First-principles data

HSE06 gives tetragonal Ag1 Cu1 Hg1 S4 Sn1 (I-4) an electron band mass of 0.12 m0.

PET-OMAD-S (machine-learned potential) predicts that TiW3 (Fm-3m) has an atomic volume of 15.5 Å^3/atom.

HISS predicts that orthorhombic Ca1 Cu4 La1 (Imm2) has a computed band gap of 0.00 eV.

HSE06 predicts that tetragonal Cu2 Ge1 P4 Sn1 (I-4) has a formation energy per atom of 0.01 eV atom⁻¹.

PBEsol predicts that monoclinic Bi1 K2 La1 S4 (P2/m) has an electron band mass of 0.41 m0.

PET-OMAD-S (machine-learned potential) predicts that cubic Al1 Cl6 Cs2 K1 (Fm-3m) has a longitudinal wave speed cL in a polycrystal of 3.246 km s⁻¹, a speed of sound (shear waves, polycrystal) of 1.759 km s⁻¹ and a θD from elastic constants of 189.4 K.

optPBE-vdW gives monoclinic S6 Se1 Te1 W4 (Cm) a formation energy per atom of -0.76 eV atom⁻¹.

rVV10 gives VOCl (C2/m) a formation energy per atom of -1.90 eV atom⁻¹. Experimentally, VOCl (Pmmn) has a formation enthalpy of -607 kJ/mol (298.15 K).

BEEF-vdW gives Lu3S4 (C2/m) a N(E) within ~0.4 eV of EF of 0.240 states/eV per atom.

HSE06 gives tetragonal Au2 Ca1 Sb2 Sr3 (P-4m2) an atomic volume of 29.8 Å^3/atom.

PBEsol predicts that trigonal Cd3 Sb2 (P-3m1) has an atomic volume of 26.3 Å^3/atom.

SevenNet-l3i5 (machine-learned potential) predicts that TaTiW3 (I4mm) has a minimum optical phonon frequency ω_min at the Γ point (imaginary modes negative) of 89.58 cm⁻¹.